DFT results

wurtzite indium monoantimonide (space group P6<sub>3</sub>mc), (10-10)-oriented surface, 16.2 Å thin film by DFT-PBE => mean nearest-neighbour (NN) spacing 2.850 Å, z<sub>max</sub> − z<sub>min</sub> of the slab's atomic positions 14.15 Å, minimum atomic pair distance r<sub>min</sub> 2.791 Å
Al2PAs (space group R3m), (11-20) surface, 5.9 Å film by PET-OMAD-S+D3(BJ) (machine-learned potential) => specific surface energy 1.19 J/m²